First-principles data

Ti6FeIn2 (P-62m, #189), neutral titanium vacancy defect (13-fold site), 27-atom host supercell
functional: DFT (r2SCAN)
mean outward shift of the defect site's first shell of neighbours: 0.005 Å
largest shift of a host atom: 0.174 Å

calcium carbonate-IIIb, neutral carbon vacancy defect (site 2 of 2), 40-atom host supercell
functional: DFT (r2SCAN)
mean outward shift of the defect site's first shell of neighbours: -0.351 Å
largest shift of a host atom: 1.064 Å

HgMnF6 (R-3, #148), neutral manganese vacancy defect, 32-atom host supercell
functional: DFT (r2SCAN)
mean outward shift of the defect site's first shell of neighbours: 0.315 Å
largest shift of a host atom: 0.375 Å

TiSi4C5 (Imm2, #44), neutral carbon vacancy defect (next to 2 Si and 2 Ti), 50-atom host supercell
functional: hybrid DFT (HSE06)
mean outward shift of the defect site's first shell of neighbours: -0.131 Å
largest shift of a host atom: 0.272 Å

PtCu3Zn4 (Pmma, #51), neutral zinc vacancy defect (site 1 of 2), 32-atom host supercell
functional: DFT (r2SCAN)
mean outward shift of the defect site's first shell of neighbours: -0.033 Å
largest shift of a host atom: 0.068 Å

indium orthophosphate (InPO4) (I41/amd, #141), neutral oxygen vacancy defect, 36-atom host supercell
functional: DFT (r2SCAN)
mean outward shift of the defect site's first shell of neighbours: -0.181 Å
largest shift of a host atom: 0.209 Å

MnIn2SnO6 (R-3), neutral In vacancy, 30-atom cell
functional: DFT (r2SCAN)
remark: not the ground state
mean outward shift of the defect site's first shell of neighbours: 0.184 Å
largest shift of a host atom: 0.382 Å

VW4Ge2Si8 (Fmm2, #42), neutral antisite germanium on the tungsten sublattice (next to 3 Ge and 7 Si), 45-atom host supercell
functional: DFT (r2SCAN)
mean outward shift of the defect site's first shell of neighbours: 0.073 Å
largest shift of a host atom: 0.203 Å

Hf3Mn8Al (P3m1), neutral Hf vacancy (next to 4 Hf and 12 Mn), 36-atom cell
functional: DFT (PBEsol)
mean outward shift of the defect site's first shell of neighbours: -0.018 Å
largest shift of a host atom: 0.256 Å

Ba3Ta2O7 (I4/mmm, #139), neutral tantalum vacancy defect, 24-atom host supercell
functional: DFT (r2SCAN)
mean outward shift of the defect site's first shell of neighbours: 0.180 Å
largest shift of a host atom: 0.369 Å

Sc4AuSe3 (P2/c, #13), neutral antisite selenium on the scandium sublattice (next to 1 Au and 5 Se), 32-atom host supercell
functional: DFT (r2SCAN)
mean outward shift of the defect site's first shell of neighbours: 0.221 Å
largest shift of a host atom: 1.065 Å

Cd2HgZnTe4 (Pmm2), neutral Zn vacancy, 32-atom cell
functional: DFT (r2SCAN)
mean outward shift of the defect site's first shell of neighbours: -0.112 Å
largest shift of a host atom: 0.176 Å

Y5NiPb3 (P63/mcm, #193), neutral lead vacancy defect, 36-atom host supercell
functional: DFT (r2SCAN)
mean outward shift of the defect site's first shell of neighbours: -0.036 Å
largest shift of a host atom: 0.271 Å

Co2Pt5Ni5 (C2/m, #12), neutral cobalt vacancy defect, 36-atom host supercell
functional: DFT (r2SCAN)
mean outward shift of the defect site's first shell of neighbours: -0.014 Å
largest shift of a host atom: 0.090 Å

CaMg11Pd (C2/m, #12), neutral calcium vacancy defect, 52-atom host supercell
functional: DFT (r2SCAN)
mean outward shift of the defect site's first shell of neighbours: 0.006 Å
largest shift of a host atom: 0.082 Å

Mg2Sc3GaO8 (Cm, #8), neutral magnesium vacancy defect (site 2 of 2), 28-atom host supercell
functional: DFT (r2SCAN)
mean outward shift of the defect site's first shell of neighbours: 0.215 Å
largest shift of a host atom: 0.369 Å

Ta2Nb4As3P3 (C2), neutral As-on-Nb antisite (site 3 of 3), 36-atom cell
functional: DFT (r2SCAN)
mean outward shift of the defect site's first shell of neighbours: 0.059 Å
largest shift of a host atom: 0.105 Å

K2TaSnO6 (Fm-3m, #225), neutral antisite tin on the potassium sublattice, 30-atom host supercell
functional: DFT (r2SCAN)
mean outward shift of the defect site's first shell of neighbours: -0.102 Å
largest shift of a host atom: 0.704 Å

RhHg2 (P4/mmm), neutral Hg-on-Rh antisite, 24-atom cell
functional: DFT (r2SCAN)
mean outward shift of the defect site's first shell of neighbours: 0.058 Å
largest shift of a host atom: 0.083 Å

Si8Ge5Sn3 (P3m1), neutral Si-on-Ge antisite (site 5 of 5), 64-atom cell
functional: DFT (r2SCAN)
mean outward shift of the defect site's first shell of neighbours: -0.037 Å
largest shift of a host atom: 0.044 Å

Ge2Si3C3 (Amm2), neutral C vacancy (site 1 of 2), 32-atom cell
functional: DFT (PBEsol)
mean outward shift of the defect site's first shell of neighbours: -0.213 Å
largest shift of a host atom: 1.508 Å

Ba2SrIn (P4mm, #99), neutral antisite barium on the indium sublattice, 32-atom host supercell
functional: DFT (r2SCAN)
mean outward shift of the defect site's first shell of neighbours: 0.326 Å
largest shift of a host atom: 0.353 Å

CuZn2WO6 (P1, #1), neutral zinc vacancy defect (5-fold site), 30-atom host supercell
functional: DFT (r2SCAN)
mean outward shift of the defect site's first shell of neighbours: 0.125 Å
largest shift of a host atom: 0.997 Å

Mg3HfCo8 (P3m1), neutral Mg-on-Co antisite (site 3 of 4), 36-atom cell
functional: DFT (r2SCAN)
mean outward shift of the defect site's first shell of neighbours: 0.063 Å
largest shift of a host atom: 0.120 Å